DFT results

* orthorhombic CsRbNa$_{2}$Ti$_{2}$O$_{6}$ (Amm2, no. 38): LDA (remark: doubtful: the cell and its end members may not have kept one structure) ΔE$_{mix}$ vs. Cmcm CsNaTiO$_{3}$ and Cmcm RbNaTiO$_{3}$ 1.063 meV per atom